DFT results

| formula | symmetry | system | method | result |
|---|---|---|---|---|
| Co4V2SiGe3 | Amm2 | - | r2SCAN meta-GGA | volume 13.5 Å³ per atom |
| titanium orthosilicate (TiSiO$_4$) | P$\bar{4}$2$_1$m, No. 113 | - | GGA-PBEsol | calculated smallest direct gap 1.582 eV |
| La$_4$CoBiSb | Amm2, No. 38 | - | vdW-DF-cx | volume 29.2 Å³ per atom |
| AuAl(001) surface | P4/nmm, No. 129 | 15.8 Å slab | GGA-PBEsol | density of states within about 0.2 eV of the Fermi level 0.248 states/eV per atom |